Simulation summary

Task: estimate the r²SCAN+rVV10 result for an originally bare m-HfO$_2$($\bar{1}$11) slab with 5.3 S atoms/nm² substituted on O sites (surface area of 1.31 nm² per cell).
Answer: modification-induced vacuum level shift, measured against the potential deep inside the slab 1.41 eV

Task: estimate the r²SCAN+rVV10 result for H-passivated Si(110) slab, one H per top Si atom, with 9.6 H per square nanometre adsorbed on it (surface area of 1.25 nm² per cell) (remark: a rebuilt layer, which a real surface needn't reach; this method missed its lab check on level shifts).
Answer: modification-induced vacuum level shift, measured against the potential deep inside the slab 0.06 eV

Task: estimate the r²SCAN+rVV10 result for the HBr/α-Al$_2$O$_3$(0001) adsorption system (2.9 molecules nm⁻², initially clean surface) (surface area of 1.37 nm² per cell).
Answer: modification-induced vacuum level shift, measured against the potential deep inside the slab 1.98 eV

Task: estimate the HSE06//r²SCAN+rVV10 result for Cl-modified α-quartz SiO$_2$(0001) with Cl in place of 9.7 OH per nm², on a surface of 9.7 geminal silanols per nm² (surface area of 1.44 nm² per cell) (remark: a rebuilt layer, which a real surface needn't reach).
Answer: modification-induced vacuum level shift, measured against the potential deep inside the slab 0.36 eV

Task: estimate the RPBE//r²SCAN+rVV10 result for the (10$\bar{1}$0) face of wurtzite-phase ZnO, initially adsorbate-free, following hydrogen uptake of 17.9 atoms/nm² (surface area of 1.34 nm² per cell) (remark: a rebuilt layer, which a real surface needn't reach).
Answer: modification-induced vacuum level shift, measured against the potential deep inside the slab 0.04 eV

Task: estimate the r²SCAN+rVV10 result for a rearranged form of amorphous Si3N4 with NH2 and NH, after replacing 3.4 NH2 per nm² by Cl (1.16 nm² cell) (remark: a rebuilt layer, which a real surface needn't reach; one patch of a glass that a learned potential made).
Answer: modification-induced vacuum level shift, measured against the potential deep inside the slab 1.24 eV